Task: estimate the PBEsol result for CaCu4As2 (calcium copper arsenide) [R-3m, #166] (under +6.75% shear between [0001] and [1-100]).
Answer: theoretical bandgap energy 0.00 eV

Q: What does PBE0-1/3 give for ZnCdO2 (zinc cadmium oxide) [P-4m2, #115]?
A: The theoretical bandgap energy is 2.87 eV.